First-principles data

With HSE06, we obtain for VW₇Mo₄Pd₄ in I4mm, tetragonal a V₂MoPd–W₂MoPd mixing energy (P4/nmm endmembers as reference) of 4.266 meV atom⁻¹.